{"formula": "SrFCl", "sg": "P63/mmc", "xc": "DFT-HSE06", "calculated direct band gap [eV]": 7.124}